Calculated properties

1. C$_{22}$F$_{14}$ (P2$_{1}$/c), under biaxial strain of -2% in the (010) plane: r²SCAN+rVV10 hole mass (harmonic mean over directions) 2.013 m_e
2. HfTa2WO10 (P4), at 10 GPa: MS-PBEl (remark: doubtful) hole mass (harmonic mean over directions) 0.563 m_e
3. ordered Cs$_{0.5}$K$_{0.25}$Rb$_{0.25}$Mg$_{0.5}$Cd$_{0.5}$Sb (Fmm2), uniaxially strained by -1.2% along [100]: r2SCAN hole mass (harmonic mean over directions) 0.417 m_e, energy relative to the unstrained cell 0.741 meV/atom, uniaxial stress, positive in tension -0.558 GPa
4. C$_{8}$H$_{20}$Cl$_{4}$Se$_{2}$Sn (P2$_{1}$/c), at 2 GPa: r²SCAN+D3(BJ)-ATM hole mass (harmonic mean over directions) 2.501 m_e
5. chalcopyrite lithium gallium selenide, same cell size and shape as LiAlSe2: PBEsol hole mass (harmonic mean over directions) 0.427 m_e
6. ordered SnTe$_{0.25}$S$_{1.75}$ (P3m1), under biaxial strain of +1.5% in the (0001) plane: rVV10 (remark: doubtful) hole mass (harmonic mean over directions) 0.990 m_e
7. LaLiTe$_{2}$ (R$\bar{3}$m): AM05 hole mass (harmonic mean over directions) 0.550 m_e, shear modulus (Hill average) 18.94 GPa, Young's modulus (Hill average) 47.77 GPa, elastic constant C11 64.00 GPa, elastic constant C12 20.59 GPa
8. ordered Si$_{0.125}$Ge$_{0.875}$ (P$\bar{4}$m2), at 4.5 GPa: PBEsol (remark: doubtful: the gap is so narrow that the bands may be inverted) hole mass (harmonic mean over directions) 0.092 m_e
9. Cl$_{4}$Cs$_{2}$F$_{2}$Ti (C2/m): LDA (remark: doubtful) hole mass (harmonic mean over directions) 1.295 m_e
10. F$_{6}$HgMn (C2/m): LDA (remark: doubtful) hole mass (harmonic mean over directions) 3.709 m_e
11. Rb4BeAsP (P1): r2SCAN (remark: doubtful) hole mass (harmonic mean over directions) 1.967 m_e
12. C7H5Br2NO2 (P-1), -1% uniaxial strain along [010]: r²SCAN+rVV10 hole mass (harmonic mean over directions) 2.638 m_e, energy relative to the unstrained cell 0.142 meV/atom, uniaxial stress, positive in tension -0.380 GPa
13. AuCdF$_{5}$ (P$\bar{1}$): r2SCAN hole mass (harmonic mean over directions) 1.918 m_e
14. C$_{6}$H$_{2}$B$_{2}$Cl$_{2}$S$_{4}$ (P$\bar{1}$), at 2 GPa: r²SCAN+D4 (remark: doubtful) hole mass (harmonic mean over directions) 0.822 m_e
15. C$_{7}$H$_{8}$Se (P2$_{1}$): PBEsol+D3(BJ) hole mass (harmonic mean over directions) 2.966 m_e
16. WSBr4 (P-1): LDA (remark: doubtful) hole mass (harmonic mean over directions) 3.415 m_e
17. defect chalcopyrite Al$_{2}$CdSe$_{4}$ (I$\bar{4}$), under biaxial strain of -0.8% in the (001) plane: PBEsol hole mass (harmonic mean over directions) 0.385 m_e, energy relative to the unstrained cell 0.472 meV/atom, mean in-plane stress, positive in tension -0.335 GPa
18. KCrS2O8 (P-3): PBEsol+U (remark: doubtful) hole mass (harmonic mean over directions) 3.673 m_e
19. SrBiSbB2O7 (R3): TASK hole mass (harmonic mean over directions) 1.680 m_e
20. La2ZnPtO6 (R-3): TM hole mass (harmonic mean over directions) 1.948 m_e, energy relative to the P21/c structure 8.98 meV/atom
21. hexagonal CdSe: PBEsol+D3(BJ) hole mass (harmonic mean over directions) 0.218 m_e [lab value: hole mass = 0.6 m_e]
22. PtS$_{6}$SnTi (R3): LDA (remark: doubtful: the gap is so narrow that the bands may be inverted) hole mass (harmonic mean over directions) 0.872 m_e
23. Mg$_{2}$O$_{3}$Zn (I4/mmm): mBJ hole mass (harmonic mean over directions) 0.996 m_e
24. ordered Mg$_{0.1}$Hg$_{0.1}$Zn$_{0.8}$Se$_{0.6}$Te$_{0.4}$ (C2): SOGGA hole mass (harmonic mean over directions) 0.188 m_e
25. BaO$_{6}$PbSn$_{2}$ (Pmm2), under biaxial strain of -4.5% in the (010) plane: PBEsol (remark: doubtful) hole mass (harmonic mean over directions) 0.924 m_e
26. BiFPbSe$_{2}$ (P4/nmm): AM05 hole mass (harmonic mean over directions) 0.409 m_e
27. GeMg$_{6}$O$_{8}$ (Fm$\bar{3}$m): mTASK (remark: doubtful) hole mass (harmonic mean over directions) 1.378 m_e
28. Ga$_{4}$O$_{12}$ScY$_{3}$ (Pm): rev-vdW-DF2 hole mass (harmonic mean over directions) 1.243 m_e
29. ZnTiO3 (I4/mcm): WC (remark: doubtful) hole mass (harmonic mean over directions) 0.601 m_e
30. BaLuAgS3 (Cmcm), -1% biaxial strain in the (001) plane: r2SCAN hole mass (harmonic mean over directions) 0.612 m_e, energy relative to the unstrained cell 2.138 meV/atom, mean in-plane stress, positive in tension -1.236 GPa
31. F$_{8}$InNa$_{5}$ (C2/m): PBEsol (remark: doubtful: it relaxed to a cell whose proportions differ from the given one's by over 8%) hole mass (harmonic mean over directions) 7.571 m_e
32. orthorhombic-I O$_{2}$Zr, under biaxial strain of -0.8% in the (001) plane: r2SCAN hole mass (harmonic mean over directions) 2.154 m_e, energy relative to the unstrained cell 1.960 meV/atom, mean in-plane stress, positive in tension -3.136 GPa